Relaxed structures from a DFT study of these cases:
- H in place of one Rh atom 0.5 Å below the Si-terminated MnP-type RhSi(011) surface; axes b < a < c, H sits at the side of the vacancy
- H in place of one Rh atom 0.8 Å below the Si-terminated MnP-type RhSi(011) surface; axes b < a < c, H sits at the side of the vacancy
- H in place of one Rh atom 3.3 Å below the Si-terminated MnP-type RhSi(011) surface; axes b < a < c, H sits at the side of the vacancy

They can include metastable forms, forms that only their symmetry keeps from distorting, and reference structures, such as a clean host or a free molecule. Many lattices were held, and may come from another functional. Learned potentials proposed many of the starting structures, and made any amorphous part.

A slab (1 H, 31 Rh and 32 Si atoms), relaxed in rev-vdW-DF2 with the first 20 atoms held:
64
Lattice="9.0261 0 0 -2.1576 8.7645 0 0 0 23.6" pbc="T T F"
Si 0.008 1.305 5.5
Si 6.682 4.062 5.5
Si 3.442 5.688 5.5
Si 1.09 8.444 5.5
Rh -0.078 3.615 6.226
Rh 4.418 3.594 6.226
Rh -1.174 7.976 6.226
Rh 3.356 7.998 6.226
Rh 2.271 1.739 6.491
Rh 6.801 1.761 6.491
Rh 1.209 6.143 6.491
Rh 5.705 6.121 6.491
Si 4.537 1.292 7.217
Si 2.185 4.05 7.217
Si -1.054 5.675 7.217
Si 5.619 8.432 7.217
Si 1.077 0.468 8.293
Si 7.751 3.225 8.293
Si 4.511 4.85 8.293
Si 2.159 7.607 8.293
Rh 4.454 7.15 9.047
Rh 5.501 2.734 9.063
Rh 1.02 2.763 9.062
Rh -0.09 7.122 9.061
Rh 3.351 0.878 9.291
Rh 7.893 0.924 9.294
Rh 2.308 5.298 9.284
Rh 6.782 5.266 9.269
Si 5.635 0.436 9.994
Si 3.269 3.189 10.013
Si 0.044 4.824 9.987
Si 6.7 7.574 10.016
Si -0.176 2.362 11.113
Si 5.607 3.995 11.106
Si 3.268 6.732 11.103
Si 0.018 8.376 11.115
Rh 0.99 6.27 11.824
Rh 5.529 6.29 11.849
Rh 2.077 1.914 11.867
Rh 6.573 1.915 11.884
Rh 4.456 0.023 12.033
Rh 7.86 4.441 12.014
Rh 8.964 0.067 12.066
Rh 3.383 4.429 12.076
Si 4.343 2.333 12.772
Si 1.092 3.978 12.833
Si -1.234 6.733 12.803
Si 4.559 8.341 12.804
Si 7.071 3.088 13.917
Si 1.001 1.378 14.024
Si 4.418 5.659 13.966
Si 1.23 7.482 13.955
Rh 3.416 1.091 14.535
Rh 2.171 5.288 14.599
Rh 7.744 0.904 14.679
Rh 6.75 5.335 14.656
Rh 3.478 7.825 14.82
Rh 0.118 3.475 14.945
Rh -1.03 7.88 14.852
H 5.357 4.443 15.006
Si 2.483 3.094 15.237
Si 5.548 1.359 15.289
Si -0.019 5.81 15.389
Si 5.73 7.382 15.358

A slab (1 H, 31 Rh and 32 Si atoms), relaxed in rev-vdW-DF2 with the first 20 atoms held:
64
Lattice="9.0261 0 0 -2.1576 8.7645 0 0 0 23.6" pbc="T T F"
Si 0.008 1.305 5.5
Si 6.682 4.062 5.5
Si 3.442 5.688 5.5
Si 1.09 8.444 5.5
Rh -0.078 3.615 6.226
Rh 4.418 3.594 6.226
Rh -1.174 7.976 6.226
Rh 3.356 7.998 6.226
Rh 2.271 1.739 6.491
Rh 6.801 1.761 6.491
Rh 1.209 6.143 6.491
Rh 5.705 6.121 6.491
Si 4.537 1.292 7.217
Si 2.185 4.05 7.217
Si -1.054 5.675 7.217
Si 5.619 8.432 7.217
Si 1.077 0.468 8.293
Si 7.751 3.225 8.293
Si 4.511 4.85 8.293
Si 2.159 7.607 8.293
Rh 5.499 2.735 9.055
Rh 1.022 2.766 9.063
Rh -0.089 7.116 9.057
Rh 4.455 7.148 9.057
Rh 3.346 0.879 9.281
Rh 7.891 0.926 9.277
Rh 2.303 5.307 9.278
Rh 6.781 5.262 9.277
Si 5.633 0.446 9.99
Si 3.268 3.192 10.001
Si 0.041 4.83 9.994
Si 6.699 7.574 10
Si -0.209 2.376 11.102
Si 5.578 4.026 11.098
Si 3.233 6.757 11.105
Si -0.008 8.399 11.102
Rh 2.057 1.945 11.83
Rh 6.539 1.934 11.815
Rh 0.957 6.296 11.818
Rh 5.496 6.319 11.843
Rh 4.415 0.053 12.011
Rh 8.943 0.083 12.022
Rh 7.837 4.438 12.001
Rh 3.352 4.457 12.043
Si 4.341 2.373 12.794
Si 1.069 3.992 12.781
Si -1.27 6.746 12.787
Si 4.521 8.378 12.784
Si 0.918 1.427 13.978
Si 6.764 3.108 13.975
Si 4.352 5.689 13.979
Si 1.158 7.546 13.951
Rh 7.68 0.933 14.548
Rh 3.329 1.153 14.48
Rh 2.096 5.321 14.529
Rh 6.674 5.415 14.519
Rh -0.035 3.531 14.805
Rh -1.097 7.934 14.819
Rh 3.374 7.922 14.77
Si 2.343 3.12 15.232
Si -0.103 5.848 15.342
Si 5.633 7.444 15.314
Si 5.451 1.476 15.484
H 5.48 2.069 16.869

A slab (1 H, 31 Rh and 32 Si atoms), relaxed in rev-vdW-DF2 with the first 20 atoms held:
64
Lattice="9.0261 0 0 -2.1576 8.7645 0 0 0 23.6" pbc="T T F"
Si 0.008 1.305 5.5
Si 6.682 4.062 5.5
Si 3.442 5.688 5.5
Si 1.09 8.444 5.5
Rh -0.078 3.615 6.226
Rh 4.418 3.594 6.226
Rh -1.174 7.976 6.226
Rh 3.356 7.998 6.226
Rh 2.271 1.739 6.491
Rh 6.801 1.761 6.491
Rh 1.209 6.143 6.491
Rh 5.705 6.121 6.491
Si 4.537 1.292 7.217
Si 2.185 4.05 7.217
Si -1.054 5.675 7.217
Si 5.619 8.432 7.217
Si 1.077 0.468 8.293
Si 7.751 3.225 8.293
Si 4.511 4.85 8.293
Si 2.159 7.607 8.293
Rh -0.09 7.118 9.047
Rh 5.5 2.738 9.061
Rh 1.019 2.768 9.056
Rh 4.453 7.146 9.063
Rh 3.349 0.88 9.276
Rh 7.899 0.921 9.276
Rh 2.307 5.297 9.298
Rh 6.783 5.262 9.276
Si 5.635 0.443 9.99
Si 3.268 3.189 10.013
Si 0.036 4.825 9.992
Si 6.706 7.577 10.008
Si -0.17 2.369 11.113
Si 5.606 3.998 11.113
Si 3.251 6.741 11.114
Si 0.011 8.381 11.096
Rh 2.092 1.928 11.832
Rh 6.586 1.899 11.822
Rh 0.988 6.289 11.849
Rh 5.522 6.305 11.827
Rh 4.438 0.042 12.025
Rh 7.867 4.429 12.027
Rh 8.979 0.066 12.059
Rh 3.349 4.475 12.096
Si 4.352 2.339 12.781
Si 1.105 4.021 12.804
Si -1.255 6.718 12.786
Si 4.547 8.36 12.779
Si 6.847 3.096 13.94
Si 1.204 7.514 13.908
Si 0.967 1.41 13.984
Si 4.326 5.778 13.969
Rh 7.722 0.893 14.59
Rh 3.318 1.036 14.592
Rh 6.698 5.396 14.555
Rh 0.06 3.598 14.846
Rh 4.509 3.562 14.783
Rh -1.026 7.885 14.828
Rh 3.414 7.858 14.84
H 2.254 6.627 15.059
Si 5.532 1.467 15.332
Si 2.287 3.121 15.275
Si 5.699 7.403 15.334
Si -0.212 5.789 15.451

A slab (1 H, 31 Rh and 32 Si atoms), relaxed in rev-vdW-DF2 with the first 20 atoms held:
64
Lattice="9.0261 0 0 -2.1576 8.7645 0 0 0 23.6" pbc="T T F"
Si 0.008 1.305 5.5
Si 6.682 4.062 5.5
Si 3.442 5.688 5.5
Si 1.09 8.444 5.5
Rh -0.078 3.615 6.226
Rh 4.418 3.594 6.226
Rh -1.174 7.976 6.226
Rh 3.356 7.998 6.226
Rh 2.271 1.739 6.491
Rh 6.801 1.761 6.491
Rh 1.209 6.143 6.491
Rh 5.705 6.121 6.491
Si 4.537 1.292 7.217
Si 2.185 4.05 7.217
Si -1.054 5.675 7.217
Si 5.619 8.432 7.217
Si 1.077 0.468 8.293
Si 7.751 3.225 8.293
Si 4.511 4.85 8.293
Si 2.159 7.607 8.293
Rh -0.097 7.12 9.042
Rh 5.502 2.739 9.06
Rh 1.021 2.766 9.066
Rh 4.456 7.145 9.064
Rh 3.349 0.877 9.269
Rh 7.897 0.923 9.274
Rh 2.307 5.297 9.296
Rh 6.78 5.265 9.276
Si 5.636 0.444 9.984
Si 3.267 3.186 10.003
Si 0.031 4.826 9.993
Si 6.7 7.576 10.007
Si -0.188 2.385 11.113
Si 5.6 4.014 11.109
Si 3.237 6.758 11.11
Si -0.001 8.386 11.095
Rh 2.071 1.936 11.813
Rh 6.574 1.907 11.804
Rh 0.966 6.291 11.82
Rh 5.503 6.319 11.839
Rh 4.417 0.056 11.998
Rh 8.955 0.076 12.049
Rh 7.854 4.438 12.037
Rh 3.34 4.488 12.078
Si 4.341 2.358 12.762
Si 1.11 4.038 12.817
Si -1.253 6.738 12.774
Si 4.519 8.393 12.793
Si 0.925 1.437 13.938
Si 6.754 3.153 13.927
Si 1.262 7.478 13.92
Si 4.212 5.837 13.967
Rh 3.26 1.065 14.513
Rh 6.656 5.457 14.536
Rh 7.699 0.987 14.576
Rh 0.051 3.609 14.841
Rh 4.445 3.606 14.795
Rh -1.046 7.924 14.803
Rh 3.395 7.942 14.822
Si 5.67 7.471 15.29
Si 5.471 1.508 15.356
Si 2.239 3.065 15.373
Si -0.211 5.819 15.371
H 3.327 4.185 16.065

A slab (1 H, 31 Rh and 32 Si atoms), relaxed in rev-vdW-DF2 with the first 20 atoms held:
64
Lattice="9.0261 0 0 -2.1576 8.7645 0 0 0 23.6" pbc="T T F"
Si 0.008 1.305 5.5
Si 6.682 4.062 5.5
Si 3.442 5.688 5.5
Si 1.09 8.444 5.5
Rh -0.078 3.615 6.226
Rh 4.418 3.594 6.226
Rh -1.174 7.976 6.226
Rh 3.356 7.998 6.226
Rh 2.271 1.739 6.491
Rh 6.801 1.761 6.491
Rh 1.209 6.143 6.491
Rh 5.705 6.121 6.491
Si 4.537 1.292 7.217
Si 2.185 4.05 7.217
Si -1.054 5.675 7.217
Si 5.619 8.432 7.217
Si 1.077 0.468 8.293
Si 7.751 3.225 8.293
Si 4.511 4.85 8.293
Si 2.159 7.607 8.293
Rh -0.097 7.121 9.04
Rh 5.5 2.737 9.06
Rh 1.021 2.768 9.059
Rh 4.459 7.146 9.065
Rh 3.347 0.88 9.273
Rh 7.902 0.922 9.28
Rh 2.309 5.301 9.282
Rh 6.779 5.261 9.276
Si 5.636 0.446 9.989
Si 3.266 3.194 10.004
Si 0.039 4.829 9.977
Si 6.701 7.572 10.012
Si -0.193 2.387 11.112
Si 5.589 4.015 11.111
Si 3.238 6.758 11.111
Si -0.008 8.406 11.095
Rh 2.073 1.949 11.818
Rh 6.563 1.912 11.816
Rh 0.965 6.305 11.78
Rh 5.501 6.325 11.834
Rh 4.413 0.051 11.993
Rh 8.954 0.092 12.034
Rh 7.843 4.444 11.999
Rh 3.338 4.49 12.077
Si 4.331 2.344 12.748
Si 1.09 4.075 12.784
Si -1.248 6.733 12.763
Si 4.515 8.378 12.798
Si 6.814 3.141 13.936
Si 0.935 1.446 13.973
Si 4.225 5.817 14.001
Si 1.228 7.409 13.961
Rh 3.271 1.043 14.514
Rh 6.673 5.454 14.51
Rh 7.709 0.954 14.558
Rh 4.48 3.58 14.734
Rh -1.047 7.92 14.742
Rh 0.02 3.655 14.784
Rh 3.389 7.907 14.822
Si 2.246 3.166 15.227
Si 5.484 1.482 15.31
Si 5.686 7.446 15.305
Si -0.25 5.835 15.649
H 0.098 6.048 17.104

A slab (1 H, 31 Rh and 32 Si atoms), relaxed in rev-vdW-DF2 with the first 20 atoms held:
64
Lattice="9.0261 0 0 -2.1576 8.7645 0 0 0 23.6" pbc="T T F"
Si 0.008 1.305 5.5
Si 6.682 4.062 5.5
Si 3.442 5.688 5.5
Si 1.09 8.444 5.5
Rh -0.078 3.615 6.226
Rh 4.418 3.594 6.226
Rh -1.174 7.976 6.226
Rh 3.356 7.998 6.226
Rh 2.271 1.739 6.491
Rh 6.801 1.761 6.491
Rh 1.209 6.143 6.491
Rh 5.705 6.121 6.491
Si 4.537 1.292 7.217
Si 2.185 4.05 7.217
Si -1.054 5.675 7.217
Si 5.619 8.432 7.217
Si 1.077 0.468 8.293
Si 7.751 3.225 8.293
Si 4.511 4.85 8.293
Si 2.159 7.607 8.293
Rh -0.083 7.108 9.047
Rh 5.508 2.741 9.07
Rh 1.027 2.761 9.062
Rh 4.424 7.17 9.065
Rh 3.355 0.876 9.279
Rh 7.901 0.913 9.28
Rh 2.292 5.292 9.276
Rh 6.779 5.264 9.303
Si 3.282 3.181 10.048
Si 0.04 4.816 10.008
Si 6.722 7.574 10.025
Si 5.622 0.475 10.054
Si -0.137 2.337 11.119
Si 5.661 3.952 11.148
Si 3.411 6.5 11.055
Si 0.058 8.362 11.088
Rh 6.594 1.788 11.837
H 2.238 7.574 11.803
Rh 2.161 1.861 11.852
Rh 1.093 6.34 11.872
Rh 5.574 6.271 11.946
Rh 9.012 0.039 12.058
Rh -1.081 4.407 12.064
Rh 3.435 4.374 12.141
Si 4.408 2.178 12.794
Si -1.159 6.733 12.847
Si 1.155 3.924 12.872
Si 4.613 8.365 12.856
Si 1.044 1.332 14.006
Si 6.908 3.044 13.999
Si 4.455 5.712 14.063
Si 1.292 7.406 14.067
Rh 3.387 0.947 14.592
Rh 6.819 5.359 14.601
Rh 7.814 0.855 14.65
Rh 2.204 5.233 14.671
Rh 4.621 3.446 14.82
Rh 0.085 3.427 14.907
Rh 3.51 7.816 14.867
Rh -0.961 7.852 14.901
Si 5.607 1.372 15.346
Si 2.368 2.966 15.37
Si 0 5.74 15.419
Si 5.802 7.368 15.372

A slab (1 H, 31 Rh and 32 Si atoms), relaxed in rev-vdW-DF2 with the first 20 atoms held:
64
Lattice="9.0261 0 0 -2.1576 8.7645 0 0 0 23.6" pbc="T T F"
Si 0.008 1.305 5.5
Si 6.682 4.062 5.5
Si 3.442 5.688 5.5
Si 1.09 8.444 5.5
Rh -0.078 3.615 6.226
Rh 4.418 3.594 6.226
Rh -1.174 7.976 6.226
Rh 3.356 7.998 6.226
Rh 2.271 1.739 6.491
Rh 6.801 1.761 6.491
Rh 1.209 6.143 6.491
Rh 5.705 6.121 6.491
Si 4.537 1.292 7.217
Si 2.185 4.05 7.217
Si -1.054 5.675 7.217
Si 5.619 8.432 7.217
Si 1.077 0.468 8.293
Si 7.751 3.225 8.293
Si 4.511 4.85 8.293
Si 2.159 7.607 8.293
Rh 5.506 2.736 9.072
Rh 1.024 2.76 9.051
Rh -0.083 7.12 9.056
Rh 4.437 7.153 9.101
Rh 3.371 0.884 9.298
Rh 7.899 0.915 9.277
Rh 2.288 5.304 9.266
Rh 6.787 5.258 9.293
Si 3.268 3.226 9.996
Si 0.037 4.808 10.009
Si 6.711 7.575 10.009
Si 5.651 0.451 10.067
H 3.505 0.935 11.096
Si -0.147 2.333 11.114
Si 5.622 3.968 11.13
Si 3.248 6.671 11.127
Si 0.015 8.284 11.137
Rh 6.567 1.817 11.841
Rh 1.036 6.278 11.845
Rh 2.169 1.84 11.864
Rh 5.506 6.298 11.873
Rh 7.886 4.388 12.048
Rh 8.991 0.039 12.053
Rh 3.399 4.394 12.072
Si 4.406 2.284 12.846
Si 1.13 3.935 12.826
Si -1.22 6.697 12.828
Si 4.55 8.381 12.811
Si 1.296 7.477 13.924
Si 1.01 1.367 14.007
Si 6.867 3.072 14.006
Si 4.435 5.735 14.018
Rh 7.772 0.888 14.609
Rh 3.359 0.992 14.583
Rh 2.178 5.269 14.595
Rh 6.791 5.384 14.6
Rh 3.477 7.846 14.834
Rh -0.987 7.881 14.846
Rh 0.056 3.466 14.864
Rh 4.6 3.492 14.871
Si 5.776 7.402 15.326
Si 5.576 1.392 15.357
Si 2.333 3.02 15.354
Si 0.001 5.801 15.352
